Computed values

At the r2SCAN+D3(BJ) level, HfZr2S3Se3 in Cm shows an a of 19.28 angstrom, a cell length b of 3.715 angstrom, a lattice constant c of 6.017 angstrom, a crystallographic density Dx of 5.347 g/cm3, a ⟨dNN⟩ of 2.588 angstrom and an interaxial angle β in the conventional cell of 90.03 degrees.
At the r2SCAN level, WMoIrRh in Pmmm shows an a of 3.877 angstrom, a cell length b of 3.888 angstrom, a lattice constant c of 3.896 angstrom, a crystallographic density Dx of 16.25 g/cm3 and a ⟨dNN⟩ of 2.746 angstrom.
At the r2SCAN+D3(BJ) level, SiI3F in Pnma (at a pressure of 4.5 GPa) shows an a of 8.512 angstrom, a cell length b of 10.41 angstrom, a lattice constant c of 6.599 angstrom, a crystallographic density Dx of 4.862 g/cm3 and a ⟨dNN⟩ of 2.072 angstrom.
According to r2SCAN, MoTi4Si3 in Cmmm (at a pressure of 2 GPa) has an a of 5.620 angstrom, a cell length b of 11.59 angstrom, a lattice constant c of 3.583 angstrom, a crystallographic density Dx of 5.290 g/cm3, a ⟨dNN⟩ of 2.658 angstrom and a minimum first-shell distance around Si of 2.637 angstrom.
At the r2SCAN level, TiRhCu2Ni2 in Imm2 shows an a of 4.658 angstrom, a cell length b of 4.717 angstrom, a lattice constant c of 6.622 angstrom, a crystallographic density Dx of 9.023 g/cm3 and a ⟨dNN⟩ of 2.459 angstrom.
At the HSE06+D3 level, Ga3AlTeSe3 in P3m1 shows an a of 3.838 angstrom, a lattice constant c of 33.35 angstrom, a crystallographic density Dx of 4.690 g/cm3, a ⟨dNN⟩ of 2.488 angstrom, a minimum first-shell distance around Al of 2.468 angstrom and a maximum first-shell Al–neighbour separation r_max of 2.603 angstrom.
At the HSE06 level, In2Ga2STe5 in Cm (+4.5% biaxial strain in the (100) plane) shows an a of 14.05 angstrom, a cell length b of 4.390 angstrom, a lattice constant c of 12.81 angstrom, a crystallographic density Dx of 4.834 g/cm3, a ⟨dNN⟩ of 2.614 angstrom and a minimum first-shell distance around S of 2.523 angstrom.
At the r2SCAN level, SrCu2GeSb2 in P-3m1 (+2% biaxial strain in the (0001) plane) shows an a of 4.615 angstrom, a lattice constant c of 7.503 angstrom, a crystallographic density Dx of 6.369 g/cm3, a ⟨dNN⟩ of 2.862 angstrom, a minimum first-shell distance around Sr of 3.355 angstrom and a maximum first-shell Sr–neighbour separation r_max of 3.759 angstrom.